HSE06 gives Na2Eu2Ti3O10 (I4/mmm, tetragonal) a calculated E_gap of 1.60 eV. r2SCAN predicts that Sr2Cu2ZnAl (Ibam) has a CIELAB lightness L* of 87, a redness (a*) of -2, a b* of 10 and a C* (CIELAB color) of 10. r2SCAN gives Ti3CuAl3Ge2 (P-62m, hexagonal) an unscreened Drude ħω_p of 1.22 eV, an unscreened plasma energy (minimum over polarisation directions) of 1.15 eV, a position of the lowest plasmon resonance of 17.51 eV, an absorptance averaged over the solar spectrum in the opaque limit of 46 %, a visible light transmittance of a 10 nm film of 24 % and a bandwidth of hyperbolic dispersion of 0.00 eV. r2SCAN predicts that NiPd3Ga4 (R3, rhombohedral) has a CIELAB lightness L* of 81, a redness (a*) of -1, a b* of 6 and a C* (CIELAB color) of 6. r2SCAN predicts that Ac3PtO6 (P2/m, monoclinic) has a hole mass along the b-axis of 2.7 m0, a hole mass 4° off the a-axis of 3.6 m0 and a valence-band hole effective mass at an angle of 4° to the reciprocal axis c* of 21 m0. r²SCAN+rVV10 gives Ba3CrU2S9 (P-3m1, trigonal) a magnitude of the Cr spin magnetic moment with spin-orbit coupling of 2.65 Bohr magnetons, a magnitude of the U spin magnetic moment with spin-orbit coupling of 1.33 Bohr magnetons and a total m_s (with SOC) of 5.79 μB per formula unit. HSE06 predicts that magnetoplumbite-type CA6 has a calculated minimum direct energy gap of 6.39 eV and a calculated band gap with SOC of 6.39 eV. r2SCAN gives ScHfRuGa (P4mm, tetragonal) a number of electrons in occupied 3d states per Sc atom of 1.8, a Sc 3d-band center vs. E_F (occupied states) of -2.38 eV, a number of electrons in occupied 5d states per Hf atom of 3.0, a Hf 5d-band center vs. E_F (occupied states) of -2.80 eV, a number of electrons in occupied 4d states per Ru atom of 7.4 and a Ru 4d-band center vs. E_F (occupied states) of -2.77 eV. r2SCAN predicts that YbZnIn (P63/mmc, hexagonal) has a number of electrons in occupied 5s states per In atom of 1.1, an In 5s-band center vs. E_F (occupied states) of -5.93 eV, a number of electrons in occupied 5p states per In atom of 2.7 and an In 5p-band center vs. E_F (occupied states) of -2.18 eV. r2SCAN predicts that AgInTiS3 (Cmcm, orthorhombic) has an average Bader volume per Ag atom of 23.7 Å³, an average Bader volume per In atom of 20.8 Å³, an average Bader volume per Ti atom of 9.1 Å³ and an average Bader volume per S atom of 25.3 Å³. r2SCAN gives Na3Mg2US6 (C2/m, monoclinic) a 11 component of the elastic stiffness tensor in Voigt notation of 99.8 GPa, a 12 component of the elastic stiffness tensor in Voigt notation of 34.9 GPa, a 13 component of the elastic stiffness tensor in Voigt notation of 27.1 GPa, a 22 component of the elastic stiffness tensor in Voigt notation of 99.8 GPa, a 23 component of the elastic stiffness tensor in Voigt notation of 27.4 GPa and a 33 component of the elastic stiffness tensor in Voigt notation of 81.5 GPa. r2SCAN predicts that Ca8CuAg2 (Cm, monoclinic) has a mean atoms-in-molecules (AIM) charge on Ca of 1.03 e, a mean atoms-in-molecules (AIM) charge on Cu of -2.73 e and a mean atoms-in-molecules (AIM) charge on Ag of -2.75 e. HSE06 gives LiAgZn2F8 (Cmmm) a calculated E_gap of 1.64 eV. r2SCAN predicts that KLi6TaO6 (R-3m, rhombohedral) has a hydrostatic pressure coefficient of the energy gap of 21.2 meV/GPa, a calculated volumetric deformation potential of the energy gap of -2.19 eV, a calculated hydrostatic deformation potential of the lowest direct gap (dE/d ln V) of -2.28 eV and a K of 103 GPa. r2SCAN predicts that LiBa2TcH6 (P-3m1, trigonal) has a 11 component of the elastic stiffness tensor in Voigt notation of 91.8 GPa, a 12 component of the elastic stiffness tensor in Voigt notation of 33.2 GPa, a 13 component of the elastic stiffness tensor in Voigt notation of 5.7 GPa, a 33 component of the elastic stiffness tensor in Voigt notation of 86.8 GPa, a 44 component of the elastic stiffness tensor in Voigt notation of 13.4 GPa and a 14 component of the elastic stiffness tensor in Voigt notation of 0.6 GPa. r2SCAN gives BaRhIrAs2 (I-4m2) a number of electrons in occupied 4s states per As atom of 1.7, an As 4s-band center vs. E_F (occupied states) of -12.07 eV, a number of electrons in occupied 4p states per As atom of 3.8 and an As 4p-band center vs. E_F (occupied states) of -4.50 eV.